Simulation summary

Q: What does hybrid DFT (HSE06) give for a complex of a vacancy on the P sublattice and substitutional Mg on the Ga site in zinc-blende GaP (charge -1, spin 1/2, about Cs symmetry, nucleus: P with 4 Ga at 2.35 to 2.38 Å, 5.85 Å from the atom with the most spin, mean of 2 alike) (remark: the isotropic part lacks core polarization)?
A: The eigenvalue of A(³¹P) closest to zero is 87.3 MHz, the ³¹P principal hyperfine coupling constant (intermediate in magnitude) is 89.4 MHz and the largest-magnitude eigenvalue of A(³¹P) is 120 MHz.